DFT results

compound & case & functional & remark & result \\
\hline
a-HfO2 with a surface OH coverage of 6.7 per nm² & reaction O-H* + Hf(MeCp)2Me(OMe) → O-Hf(MeCp)2Me* + MeOH (Hf(MeCp)2Me(OMe) = methoxo(methyl)bis(methylcyclopentadienyl)hafnium), cell footprint 1.19 nm² & optB88-vdW//r2SCAN+rVV10 & not checked against measurements; one patch of a glass that a learned potential made & E(adsorbed products) − E(separated reactants) -0.87 eV; reaction energy from the separated reactants to the separated products -0.16 eV; ΔE_rxn (separated reactants → separated products, surface annealed) -0.79 eV; energy required to desorb the gaseous product 0.71 eV \\
amorphous 3:1:2 indium-gallium-zinc oxide & In atom (neighbours O at 2.07, 2.11, 2.12, 2.20 and 2.37 Å; nearest metal Zn at 3.02 Å; 2.43 Å from the defect) at an O vacancy (charge +1; the missing O was bonded to 4 In; nearest metals In at 1.9 Å, In at 2.2 Å, In at 2.3 Å, In at 2.4 Å and Ga at 3.4 Å) & HSE06 on r2SCAN geometries & a learned potential made the glass; it may ionize in a larger cell & integrated s spin density within the atom's PAW sphere 0.012 electrons; np↑ − np↓ within the atomic PAW sphere 0.006 electrons; on-site d spin population (PAW sphere) 0.004 electrons \\
Cl2 adsorption on Ge(100)-2×1 with a single Cl on each atom of every dimer & coverage 0.78 per nm², reacted: split into 2 × Cl (on Ge), 1 Cl-Cl bond opened & ωB97M-V//r2SCAN+rVV10 & not checked against measurements; other products may be lower & reaction energy for chemisorption from the gas, with reaction at the surface (negative = exothermic) -1.79 eV \\
isolated neutral Zr–Xe atom pair & energy: CM frame, scattering: classical, potential: repulsive part, state: lowest found & scalar-relativistic CCSD(T) & not checked against measurements & transport cross-section σtr at E = 100 eV 6.01 Å²; transport cross-section σtr at E = 300 eV 3.65 Å²; transport cross-section σtr at E = 1000 eV 1.93 Å²; transport cross-section σtr at E = 3000 eV 1.03 Å² \\
O-covered Pt(111) at a coverage of 1.2 O atoms/nm², starting from the clean surface & reaction H2O(g) → O(surface) + H2(g), simulation cell with a 0.80 nm² cross-section parallel to the surface & r2SCAN+rVV10 & this method missed its lab check; r2SCAN+rVV10's magnetism here may be an artefact & mean energy of reaction for building up this coverage from zero 1.14 eV \\
aqueous-phase scission of the silicon–oxygen bond in Si(OSiH3)F2-OSiH3 (a molecular model for SiO2) by the NH2O⁻ ion & 3 additional explicit H₂O, etchant at 1 mol L⁻¹, associative reaction path & ωB97M-V/SMD//B3LYP-D4 & this method missed its lab check & effective activation Gibbs energy at 25 °C (maximum rise above the lowest preceding minimum, reactants included) 70.0 kJ mol⁻¹; log10 k (Eyring, per bond, k in s⁻¹, 25 °C, 1 M etchant) 0.5 \\
Ti-doped orthorhombic Pbcn HfO2 with 6.25% of cation sites doped & on a (111) polar-phase template at +1% epitaxial strain, in its own energetically favored orientation, one Hf30Ti2O64 quasirandom configuration & r²SCAN & not checked against measurements & minimum pseudocubic lattice parameter 4.973 Å; intermediate-length cell edge in the pseudocubic setting 5.151 Å; long-axis lattice parameter of the pseudocubic cell 5.523 Å \\
gas-phase dissociation InMe(AsH3)⁻ → InMe⁻ + AsH3 & - & ωB97M-V//ωB97X-D3(BJ) & not checked against measurements; more diffuse functions might bind the anion more & dissociation energy D_0 0.08 eV \\
fcc Rh(100) under a thin melt-quenched SiO2 layer deposited with about 4 extra O atoms per nm² & layer areal density 43 atoms/nm², average of 2 samples, 116 Å² in-plane cell & r²SCAN & a learned potential made the layer & mean length of the Rh–O bonds joining the added atoms to the substrate 2.08 Å; mean length of the Rh–Si bonds joining the added atoms to the substrate 2.84 Å \\
a-SiO2 with a surface OH coverage of 4.1 per nm² & bis(ethylcyclopentadienyl)ruthenium adsorbed on a full inhibitor layer of acetylacetone (enol) (bound by Hacac → C5H7O2* + H*; 0.7 per nm²), cell footprint 1.45 nm² & r2SCAN+rVV10 & one patch of a glass that a learned potential made; the slab has a lower form & shortest adsorbate–surface Ru–H distance (Ru of the adsorbate, H of the surface) 2.54 Å; vertical distance of the precursor's Ru above the undisturbed layer's highest heavy atom -1.3 Å; net Bader charge of the adsorbed molecule 0.08 e \\
0.25 ML O(hcp)/Ru(0001)-(2×2) & C atom (bonded to 3 H and Si; C-Si 1.89 Å) of intact adsorbed SiMe3(NEt2), coverage = 0.99/nm2 & RPBE ΔSCF on r2SCAN+rVV10 geometries & not checked against measurements & core-level C 1s binding-energy shift (relative to C bonded to 3 H and Si in gaseous SiMe3(NEt2), after adding the adsorbate-free surface's work function) -0.97 eV \\
*Al(CH3)2Cl2 + *Rh(CO)2 → *Rh(CH3)(CO)2 + *Al(CH3)Cl2 on the mixed Al/Rh-terminated RhAl(110) surface & - & harmonic transition-state theory on rev-vdW-DF2 & this method missed its lab check on barriers; the saddle is only one stage's, and another may be higher; DFT didn't follow the whole path; the saddle is mainly another motion than the bond's breaking & lg(kf/s⁻¹) at 200 °C, site-normalised, unit coverages 2.5; lg(kf/s⁻¹) at 300 °C, site-normalised, unit coverages 4.0; lg(kf/s⁻¹) at 400 °C, site-normalised, unit coverages 5.0; common logarithm of the rate constant of the back reaction in s⁻¹ per site, at 300 °C and unit coverages 3.0 \\
the (201)[010] symmetric tilt grain boundary in β-Sn & - & r²SCAN & this method missed its lab check; r2SCAN puts another bulk phase lower; a lower structure may exist; may depend on the cell's size; the boundary is a wide layer; sensitive to the k-points & grain boundary energy 0.173 J/m^2; GB excess volume per unit area 0.21 Å \\
Si0.25Ge0.75(001)-(2×1) at the Si in-plane lattice parameter (ε = −3.0%), otherwise clean & reaction H* + H* → H2(g) (recombinative desorption) at the two atoms of one dimer (Si-H and Si-H), cell cross-section 2.36 nm² parallel to the surface & r2SCAN+rVV10 & one random arrangement of the alloy & ΔZPE‡ -0.10 eV; zero-point vibrational energy (ZPVE) correction to the reaction energy for forming the separated products -0.16 eV \\
wurtzite Al0.67Sc0.33N with B on 8.33% of the cation sites & (0001) film at -1% biaxial strain, one quasi-random Al28Sc16B4N48 cell & r2SCAN+rVV10 & not checked against measurements & open-circuit longitudinal sound velocity along the c axis 8.28 km/s \\
Mo(110) (clean) & band of the symmetric C-H stretch of CH2 bonded to C and S (one mode per cell) at the reacting site after the step EtSH → SEt* + H* (EtSH dissociates at a bond to H), cell covering 1.1 square nanometres & r2SCAN+rVV10 & the product may have lower forms & average bond length for the stretching mode 1.092 Å; interatomic force constant along the bond axis, from the Cartesian Hessian 30.6 eV/Å² \\